| compound | symmetry | system | theory | remark | result | experiment |
|---|---|---|---|---|---|---|
| portlandite CaH$_2$O$_2$ | - | +4.5% biaxial strain in the (0001) plane | PBE+D3(BJ) | - | lowest optical phonon frequency at Γ (imaginary shown as negative) 227.9 cm⁻¹; average electronic part of the relative permittivity 2.697; directionally averaged long-wavelength refractive index 1.642; double refraction (n$_e$ − n$_o$) -0.092 | unstrained CaH2O2 (P-3m1): refractive index = 1.57; unstrained CaH2O2 (portlandite, P-3m1): size of the birefringence = 0.029 (optically negative) |
| O3-CrNaO$_2$ | R$\bar{3}$m, No. 166 | -1% uniaxial strain along [1-100] | MACE-MPA-0+D3(BJ) (machine-learned potential) | not the ground state | lowest optical phonon frequency at Γ (imaginary shown as negative) 182.4 cm⁻¹ | - |